Calculated properties

| crystal | symmetry | theory | electron band mass [m_e] |
|---|---|---|---|
| Ga2Al2SiO8 | C2/m, No. 12 | N12 | 0.42 |